Compound	System	Functional	Remark	Result
(100) silicon substrate, originally bare with buckled dimers in a p(2×2) pattern, that has taken up 13.5 × 10¹⁴ Br atoms cm⁻²	recoil ejection of Si2Br5 from the surface, kick along the outward normal to the group Si2Br5 as a whole, which has 1 Si-Si bond to the surface and whose Si lies 3.48 Å below the highest atom, 1.18 nm² cell at 0 K	PBEsol on r²SCAN geometries	the same calculation in r2SCAN missed its lab check on differences between elements' cohesive energies	unrelaxed removal energy of neutral Si2Br5 (all atoms fixed) 2.35 eV
clean Rh(111)	C atom (in C4CrO4; bonded to O and Cr, and to Rh of the surface; C-O 1.17 Å, C-Cr 2.02 Å, C-surface Rh 2.03 Å) of reacted Cr(CO)6 (split into C4CrO4 (on Rh) and 2 × CO (on Rh)), coverage 1.01 per nm²	PBEsol ΔSCF on r²SCAN+rVV10 geometries	not checked against measurements; other products may be lower	C 1s BE shift (adsorbate-free surface WF added, ref. C bound to O and Cr in Cr(CO)6 gas) -3.10 eV